{"compound": "laurionite-type Pb(OH)I", "system": "hole transport", "method": "r2SCAN + spin-orbit coupling", "300 K Seebeck coefficient when doped to 1e+18 carriers per cubic centimeter [μV/K]": 608, "300 K Seebeck coefficient when doped to 1e+19 carriers per cubic centimeter [μV/K]": 411, "300 K Seebeck coefficient when doped to 1e+20 carriers per cubic centimeter [μV/K]": 223, "300 K Seebeck coefficient when doped to 1e+21 carriers per cubic centimeter [μV/K]": 90}
{"compound": "SrZnAs2O7", "space_group": "P21/c", "method": "r²SCAN", "electron Fröhlich coupling constant": 2.36, "E_b (electron polaron) [meV]": 123, "polaron effective mass m*_p (electron) [m_e]": 0.70, "mean energy of the longitudinal polar phonons [meV]": 50}
{"compound": "rhombohedral GaAl2VO6", "space_group": "R3", "method": "r2SCAN+U and HSE06", "high-frequency dielectric constant ε_∞": 3.77, "ionic permittivity": 9.50, "real part of the refractive index": 1.94, "Δn": 0.046, "reflectance R (hν < E_g)": 0.103, "electronic polarizability [Å³ per formula unit]": 10.5}
{"compound": "rosiaite-type SrSb2O6", "method": "r²SCAN", "high-frequency dielectric constant ε_∞": 3.24, "ionic permittivity": 5.46, "real part of the refractive index": 1.80, "Δn": 0.168, "reflectance R (hν < E_g)": 0.082, "electronic polarizability [Å³ per formula unit]": 13.3}
{"compound": "Ca2TiO4", "space_group": "Fddd", "system": "electrons", "method": "HSE06 + spin-orbit coupling", "300 K Seebeck coefficient when doped to 1e+18 carriers per cubic centimeter [μV/K]": -428, "300 K Seebeck coefficient when doped to 1e+19 carriers per cubic centimeter [μV/K]": -236, "300 K Seebeck coefficient when doped to 1e+20 carriers per cubic centimeter [μV/K]": -82, "300 K Seebeck coefficient when doped to 1e+21 carriers per cubic centimeter [μV/K]": -21}
{"compound": "PbSbF7", "space_group": "P-1", "system": "holes", "method": "r2SCAN + spin-orbit coupling", "remark": "The holes are so heavy that they may hop rather than move in bands, which the calculation assumes", "900 K Seebeck coefficient when doped to 1e+18 carriers per cubic centimeter [μV/K]": 821, "900 K Seebeck coefficient when doped to 1e+19 carriers per cubic centimeter [μV/K]": 622, "900 K Seebeck coefficient when doped to 1e+20 carriers per cubic centimeter [μV/K]": 425, "900 K Seebeck coefficient when doped to 1e+21 carriers per cubic centimeter [μV/K]": 233}
{"compound": "inverse spinel MgIn2O4", "space_group": "P4122", "system": "hole transport", "method": "HSE06 + spin-orbit coupling", "900 K Seebeck coefficient when doped to 1e+18 carriers per cubic centimeter [μV/K]": 860, "900 K Seebeck coefficient when doped to 1e+19 carriers per cubic centimeter [μV/K]": 662, "900 K Seebeck coefficient when doped to 1e+20 carriers per cubic centimeter [μV/K]": 463, "900 K Seebeck coefficient when doped to 1e+21 carriers per cubic centimeter [μV/K]": 265}
{"compound": "orthorhombic CaLu2O4", "space_group": "Cmcm", "method": "r²SCAN", "Δa/a (%) per 1% ΔV/V": 0.32, "Δb/b (%) per 1% ΔV/V": 0.28, "axial strain ε_c (%) at a volume strain of 1%": 0.40}